Q: What does r2SCAN+rVV10//rev-vdW-DF2 give for CoCp(CO)2 adsorbed on Co/Si-terminated CoSi(100) precovered with 6.4 Cl per nm² (1.56 nm² of surface per periodic cell) (remark: the same calculation in rev-vdW-DF2 missed its lab check on clean surfaces; the surface itself rearranges; the energy of spin polarization is rev-vdW-DF2's; the layer rearranges into a higher form than its reference, and a lower one may exist; the slab's lower magnetic state isn't used)?
A: The adsorption energy, with more negative values meaning stronger binding is -1.57 eV and the shift in adsorption energy vs. the clean surface (positive if weaker) is 0.93 eV.

Task: estimate the r²SCAN result for a Be–H defect pair (Be$_{B}$–H$_{i}$) in BN in F$\bar{4}$3m (ground-state structure at each charge state q) (remark: not checked against measurements).
Answer: relaxation volume in charge state 0 5.2 Å³, (dE_f/dε_∥)_min over orientations, (001) biaxial strain, tension positive, q = 0 -223 meV/%, largest (most positive or least negative) strain derivative of the formation energy among defect orientations, (001) biaxial tension, q = 0 -159 meV/%, rate of change of the formation energy with uniaxial-stress tensile strain along [110], q = 0, lowest value over orientations -140 meV/% and rate of change of the formation energy with uniaxial-stress tensile strain along [110], q = 0, highest value over orientations -64 meV/%

Task: estimate the PBEsol ΔSCF on r2SCAN+rVV10 geometries result for a surface As atom (bonded to 3 Ga, and to Cl of the adsorbate; 0.4 Å below the adsorbate-free surface's top heavy atom) beside reacted Cl2 (split into Cl (on As) and Cl (on Ga)) on GaAs(110) (clean surface) (0.74 nm⁻² coverage) (remark: its lab check passed, but had no case like this; its calibration, in a metal, may not carry over; other products may be lower).
Answer: As 3d5/2 BE (vs. E$_{vac}$ of the adsorbate-free surface, one-point calibration to experiment) 46.83 eV

Task: estimate the PBEsol on r2SCAN geometries result for a recoiling Sb atom in Sb2Te3 (tetradymite structure, bonded to 6 Te, 140-atom cell at 0 K, at r2SCAN+rVV10's lattice, kicked about 3° off [0001], 53° from pointing at a bonded neighbour, on a line that passes 2.2 Å from the Te atom 4.8 Å ahead, one trajectory after a recoil of 4.38 eV) (remark: not checked against measurements).
Answer: highest potential energy of any trajectory frame, referenced to the ideal crystal 3.10 eV

Q: What does r2SCAN+rVV10 give for an O atom (in C2H6AlO; bonded to H and Al; accepting an H bond from O) of the adsorbed product of the step O-AlEt2* + H2O → O-AlEt(OH)* + C2H6 (earlier: AlEt3 monomer binds at O-H and loses Et as C2H6) on am-InGaZnO$_4$ with a surface OH concentration of 6.9 per nm² (0.86 nm⁻² coverage) (remark: one small patch, and a learned potential made the glass; the surface is metastable, as it has a lower form; the product may have lower forms)?
A: The internuclear distance of the oxygen-hydrogen bond is 0.96 Å, the internuclear distance of the oxygen-aluminum bond is 1.74 Å, the H-bond distance as acceptor, measured to the H on the donor O is 1.78 Å and the height relative to the topmost heavy atom of the surface before adsorption is -0.1 Å.

Q: What does r²SCAN give for a Be interstitial (Be$_{i}$) in hexagonal GaN (charge state +2)?
A: The average Bader charge of 3 N atoms 1.7 Å from the defect center is -1.84 e, the average Bader charge of 3 Ga atoms 2.3 Å from the defect center is 1.58 e, the average Bader charge of 3 Ga atoms 2.6 Å from the defect center is 1.60 e, the average Bader charge of 3 N atoms 3.0 Å from the defect center is -1.61 e, the average Bader charge of 3 N atoms 3.4 Å from the defect center is -1.60 e and the average Bader charge of 2 Ga atoms 3.8 Å from the defect center is 1.62 e.

Task: estimate the r2SCAN on r2SCAN+rVV10 geometries result for a vacuum-separated Hf$_{0.5}$Zr$_{0.5}$O$_2$ (001) slab containing 6 cation layers and constructed from the monoclinic structure (space group P21/c) (Hf and Zr in alternate planes, 2×1 cell, bare, doped with 1 La for Hf and 1 interstitial H per 53 Å² cell, dopants in the middle layers) (remark: not checked against measurements; its sign can depend on which middle layer the dopants took).
Answer: change in the vacuum-level step ΔE$_{vac}$ due to doping (high-E$_{vac}$ minus low-E$_{vac}$ surface, labeled before doping) -0.23 eV

Task: estimate the HSE06 ΔSCF on r2SCAN+rVV10 geometries result for a surface O atom (bonded to Sn, and to W of the adsorbate; 0.1 Å above the adsorbate-free surface's top heavy atom) beside the adsorbed product of the step O-H* + WF6 → O-WF5* + HF on hydroxylated rutile SnO2(110), with 4.7 terminal OH and 4.7 bridging OH per nm² (coverage 0.78 per nm²) (remark: its lab check passed, but had no case like this; the product may have lower forms).
Answer: O 1s BE (vs. E$_{vac}$ of the adsorbate-free surface, one-point calibration to experiment) 537.01 eV and ΔBE(O 1s) vs. the substrate peak 0.98 eV

Task: estimate the r2SCAN ΔSCF on r2SCAN+rVV10 geometries result for a Si atom (in SiH3; bonded to 3 H, and to O of the surface) of the adsorbed product of the step O-H* + SiH3(NiPr2) → O-SiH3* + HNiPr2 on AlN(10-10), with one OH on each top Al and one H on each top N (coverage 1.08 per nm²) (remark: not checked against measurements; the surface is metastable, as it has a lower form; the product may have lower forms).
Answer: Si 2p3/2 BE shift from the gas-phase SiH$_3$(NiPr$_2$) value for Si with bonds to 3 H and N -0.28 eV, silicon 2p3/2 initial-state core-level shift relative to Si bonded to 3 H and N in gaseous SiH$_3$(NiPr$_2$) 0.40 eV and ΔE$_{FS}$ for Si 2p3/2 relative to Si bonded to 3 H and N in gaseous SiH$_3$(NiPr$_2$) -0.68 eV

Q: What does HSE give for a F–Zr defect pair (FO–ZrSi) in alpha-quartz SiO$_2$ in P3$_2$21 (charge 0, spin 1/2, about C1 symmetry, nucleus: O with 2 Si at 1.61 to 1.62 Å, 3.68 Å from the atom with the most spin) (remark: this charge is never the stable one)?
A: The principal component of A(¹⁷O) with the smallest absolute value is -28.4 MHz, the principal component of A(¹⁷O) with the second-largest magnitude is -28.7 MHz, the ¹⁷O HFC principal value A$_{ii}$ (greatest in magnitude) is -47.0 MHz and the core spin-polarisation contribution to A$_{iso}$(¹⁷O) is 4.29 MHz.

Q: What does GGA-PBEsol give for zinc-blende-type ZnO alloyed with Na and In at cation fractions of 25% and 25%, respectively (zero stress, one Zn$_{24}$Na$_{12}$In$_{12}$O$_{48}$ special quasirandom structure (SQS)) (remark: not checked against measurements; a structure has almost no gap, so the k-mesh may be too coarse)?
A: The relative energy with respect to the wurtzite phase is 42.9 meV per formula unit.

Q: What does HSE give for Sc_S in free-standing monolayer 2H-MoS$_2$ (remark: such values missed their lab check)?
A: The donor level (+/0) above E$_v$ is 0.52 eV, the donor level (+/0) below E$_c$ is 1.70 eV, the (+1/0) charge transition level relative to the vacuum level is -5.86 eV, the acceptor level (0/−) above E$_v$ is 1.66 eV, the acceptor level (0/−) below E$_c$ is 0.56 eV and the (0/-1) charge transition level relative to the vacuum level is -4.71 eV.

Task: estimate the RPBE at r2SCAN's lattice result for a P–Y defect pair (PSi–YHf) in HfSiO$_4$ in I4$_1$/amd (charge 0, C2v symmetry, local vibrational mode: the only one) (remark: its lab check passed, but had no case like this; may lie within the host's longitudinal optical band).
Answer: harmonic wavenumber ν̃ 1126 1/cm

Q: What does r²SCAN give for a Ga atom (with a share of the trapped electrons; neighbours O at 1.91, 1.93, 1.93 and 2.32 Å; nearest metal Ga at 2.59 Å; 1.78 Å from the defect) at an O vacancy (charge 0; the missing O was bonded to 3 Ga and 1 Zn; nearest metals Ga at 1.4 Å, Ga at 1.8 Å, Ga at 2.4 Å, Zn at 2.5 Å and Ga at 3.7 Å) in amorphous oxide with a metal composition of In:Ga:Zn = 1:4:1 (remark: not checked against measurements; a learned potential made the glass; with the core hole its sign may differ)?
A: The initial-state Ga 1s core-level binding energy shift relative to the Ga average in the defect-free film is -0.26 eV and the initial-state Ga 1s core-level shift (CLS) from the same atom's binding energy in the pristine structure is 0.15 eV.

Task: estimate the harmonic transition-state theory on optB88-vdW//rev-vdW-DF2 result for loss of one H from BHOC(CH$_3$)(CHC(CH$_3$)(O))* to form BOC(CH$_3$)(CHC(CH$_3$)(O))* and H* on platinum (111) (remark: the same calculation in rev-vdW-DF2 missed its lab check on barriers; the saddle has no imaginary mode on a rigid slab).
Answer: log10 of the forward rate coefficient in s⁻¹ at 200 °C 12.0, log10 of the forward rate coefficient in s⁻¹ at 300 °C 12.2, log10 of the forward rate coefficient in s⁻¹ at 400 °C 12.3 and log₁₀(k_−1/s⁻¹), reverse step, per site with θ = 1 for each reacting adsorbate, T = 300 °C 7.3

Task: estimate the HSE06 on r2SCAN geometries result for an O atom (neighbours Zn at 1.94 Å (which has 4 O), In at 2.13 Å (4 O), In at 2.13 Å (5 O); 3.48 Å from the defect) at an O vacancy holding one H (charge 0; as H on metal; the missing O was bonded to 2 In and 1 Zn; nearest metals In at 1.9 Å, Zn at 2.0 Å, In at 2.5 Å, Ga at 3.3 Å and In at 3.5 Å) in amorphous oxide with a metal composition of In:Ga:Zn = 3:1:1 (remark: not checked against measurements; a learned potential made the glass; it may ionize in a larger cell; this form is never the stable one in HSE06).
Answer: ¹⁷O Fermi contact term -26.9 MHz, principal value of A(¹⁷O) with the smallest magnitude -19.6 MHz, ¹⁷O hyperfine coupling A$_{yy}$ (intermediate-magnitude principal value) -19.9 MHz and largest-magnitude principal component of the oxygen-17 hyperfine interaction -41.3 MHz

Q: What does PBEsol on HSE06 geometries give for a La substitutional on Zr (LaZr) in ZrSiO$_4$ in I4$_1$/amd (charge +1, spin 1, about C1 symmetry, nucleus: O with 1 Si at 1.60 Å, 1 Zr at 2.14 Å and 1 La at 2.44 Å, 2.43 Å from the atom with the most spin) (remark: the defect's images may have set the spin's place)?
A: The isotropic part of the ¹⁷O hyperfine tensor is -1.48 MHz, the ¹⁷O anisotropic hfi parameter (A∥ − a)/2 is -8.68 MHz, the ¹⁷O NQCC is 3.34 MHz and the Voronoi atomic spin population ρ is 0.110 electrons.

Task: estimate the rev-vdW-DF2 result for the reaction Co(Me-amd)2(g) + 7/4 BH3(g) → Co(s) + 7/4 BH2N(C(CH3)(NCH3))(CH3)(g) + 1/4 N2(g) + CH4(g) (Me-amd: N,N'-dimethylacetamidinate) (remark: this method missed its lab check, putting depositions too far uphill).
Answer: electronic energy change of the reaction, ΔE -4.81 eV, thermodynamic driving force as ΔG of reaction at 200 °C, each gas at 1 bar -4.62 eV, thermodynamic driving force as ΔG of reaction at 300 °C, each gas at 1 bar -4.61 eV and thermodynamic driving force as ΔG of reaction at 400 °C, each gas at 1 bar -4.59 eV

Task: estimate the r2SCAN+rVV10 result for AlEt3 adsorbed on Si(111), with one Cl on each top Si atom (molecularly adsorbed at 0.87 per nm²).
Answer: surface deformation energy 0.00 eV, adsorbate distortion energy 0.00 eV, interaction energy between the distorted adsorbate and distorted surface -0.52 eV and dispersion component of the adsorption energy from the nonlocal correlation functional -0.37 eV

Task: estimate the r2SCAN + harmonic transition-state theory result for a Ga dangling-bond centre with two As and one O neighbours near the interface of Al$_2$O$_3$ and cation-terminated In$_{0.5}$Ga$_{0.5}$As(001) (0.5 Å into the In0.5Ga0.5As from interface 2, the lower cation-terminated (001) face of In0.5Ga0.5As against Al2O3, total charge 0, reaction: among the atoms of Ga-H + H′2, a step that breaks In-H and H-H and forms Ga-H, In-O and H-H) (remark: one path at one site in one model; a more direct path may be much lower; only H's modes are counted; no tunnelling; not checked against measurements).
Answer: hydrogen-to-deuterium isotope effect on the backward reaction rate at 125 °C 2.3 and hydrogen-to-deuterium isotope effect on the backward reaction rate at 400 °C 2.0

Task: estimate the r2SCAN+rVV10 result for the band of the torsion of SH2 bonded to Zn (one mode per cell) at the reacting site before the step S-H* + HfCl4 → S-HfCl3* + HCl on zinc-blende ZnS(110), with one H2S for each top Zn, a third of them split into SH and H (1.2 nm² cell) (remark: not checked against measurements).
Answer: infrared intensity I$_⊥$ (per cell, field perpendicular to the surface plane) 3.6 km/mol

Task: estimate the r2SCAN+rVV10//rev-vdW-DF2 result for a chemisorbed O atom on acac-modified Ru(10$\bar{1}$5) (ligand density 1.8 nm⁻²) (1.69 nm² cell, acac: acetylacetonate) (remark: the same calculation in rev-vdW-DF2 missed its lab check on clean surfaces).
Answer: formation energy ΔE$_f$ with respect to gaseous H$_2$O and H$_2$ -1.13 eV

Q: What does r²SCAN give for an O atom (bonded to 3 Ga; 2.92 Å from the defect) at interstitial H (charge -1; as a hydroxyl; nearest metals Ga at 2.2 Å, In at 2.6 Å, Ga at 2.8 Å, Ga at 2.8 Å and Ga at 3.1 Å) in a-InGaO (In:Ga = 1:5) (remark: not checked against measurements; a learned potential made the glass; metals trap two of the electrons, and in HSE06 such forms are almost never as stable as charge +1; includes a lasting rearrangement of the glass; without the cell's charged background, about 0.2 eV higher per unit of positive charge; with the core hole its sign may differ)?
A: The initial-state O 1s core-level binding energy shift relative to the O average in the defect-free film is 0.44 eV and the initial-state O 1s core-level shift (CLS) from the same atom's binding energy in the pristine structure is 0.11 eV.

Q: What does DD-PBE0 on HSE06 geometries give for a Be–Sn defect pair (BeGa–SnGa) in β-Ga$_2$O$_3$ (+1 charge state, S = 1/2, on a 4-fold coordinated Ga site (mean Ga–O distance 1.84 Å) and a 6-fold one (mean Ga–O distance 2.00 Å), near-Cs symmetry)?
A: The combined contribution of all beryllium atoms to the net spin magnetisation is -0.01 electrons, the combined contribution of all gallium atoms to the net spin magnetisation is -0.01 electrons, the combined contribution of all oxygen atoms to the net spin magnetisation is 1.02 electrons and the combined contribution of all tin atoms to the net spin magnetisation is 0.00 electrons.

Task: estimate the ωB97M-V/SMD//B3LYP-D4 result for aqueous acid attack by H$_3$O⁺ on cluster-modeled SiO$_2$ (Si(OSiH$_3$)F$_2$-OSiH$_3$) with hydrolytic Si-O bond rupture (1 M etchant, no further explicit water, associative path) (remark: this method missed its lab check; a structure keeps a stray imaginary mode; with so few waters the separated reactants lie too high, so the etchant seems too reactive).
Answer: E$_{el}$(reactant complex) − E$_{el}$(separated reactants) -12.7 kJ mol⁻¹

Q: What does r2SCAN+rVV10 give for polar orthorhombic (Pca21) Hf0.5Zr0.5O2 with Mg on 6.25% of the cation sites and compensating vacancies on 3.12% of the O sites ((001) film at +2% biaxial strain, one quasi-random Hf15Zr15Mg2O62 cell, uniform polarization reversal through the tetragonal structure) (remark: not checked against measurements; the tetragonal structure is distorted)?
A: The ferroelectric switching barrier is 32.1 meV per formula unit, the energy difference between the reversed and initial states at fixed dopant positions is 2.9 meV per formula unit and the spontaneous polarisation along c, taken as half the switched charge is 39.9 μC/cm2.

Task: estimate the LAK on r2SCAN geometries result for rutile GeO$_2$ (P42/mnm) with Sb at 6.25% of the Ge positions and a dopant density of 2.2 × 10²¹ /cm³ (regularly spaced neutral dopants, constrained to the pristine r2SCAN cell, no SO coupling) (remark: the same calculation in HSE06 missed its lab check).
Answer: c-axis optical effective mass of the undoped host at the same electron density in the rigid-band approximation 0.488 mₑ and Drude effective mass transverse to the c axis of the dopant-free host with the same number of electrons in rigid bands 0.592 mₑ

Q: What does RPBE//rev-vdW-DF2 give for the reaction NH$_3$* + I* → NH$_2$* + HI* on Al-terminated D023-ZrAl$_3$(110) (remark: not checked against measurements)?
A: The surface reaction energy ΔE, each adsorbate in its own cell is 1.09 eV.

Task: estimate the r2SCAN molecular dynamics result for one impact of a neutral 25 eV Ar atom on (100) face of TiN with no adsorbed species (incident along the normal, aimed at a point 0.1 Å from the highest Ti atom, on a line that passes 0.10 Å from Ti 0.2 Å below the top and 0.10 Å from N 2.2 Å below the top, slab at 0 K) (remark: not checked against measurements; one trajectory, not a mean).
Answer: no. of slab bonds still broken at the end 0.00

Task: estimate the r²SCAN result for an O atom (bonded to 1 In, 1 Ga and 2 Zn; 2.83 Å from the defect) at interstitial H (charge -1; as H on metal; nearest metals Zn at 1.6 Å, Zn at 1.9 Å, Zn at 2.7 Å, Ga at 2.9 Å and Zn at 3.3 Å) in amorphous In-Ga-Zn oxide (In:Ga:Zn = 1:3:6) (remark: such values missed their lab check; a learned potential made the glass; usually not the lowest form at this charge; includes a lasting rearrangement of the glass).
Answer: ¹⁷O quadrupole coupling C_Q (eQV_zz/h) 2.53 MHz and asymmetry η$_Q$ of the quadrupole coupling tensor 0.37

Task: estimate the HSE result for interstitial Pd in AlSb in F-43m (remark: a lower state may be missing; this method missed its lab check).
Answer: stable dopant charge state q (the only one) 0.00 e

Q: What does r2SCAN on HSE06 geometries give for a Cl–F defect pair (Cl$_{O}$–F$_{i}$) in monoclinic ZrO$_2$ (charge +1, spin 1/2, on the O site with 3 Zr at a mean 2.09 Å, about C1 symmetry, nucleus: Zr with 7 O at 2.04 to 2.36 Å and 1 Cl at 2.92 Å, 2.18 Å from the atom with the most spin) (remark: this charge is never the stable one)?
A: The ⁹¹Zr nuclear quadrupole coupling constant (NQCC) is 25.0 MHz and the Voronoi atomic spin population ρ is -0.012 electrons.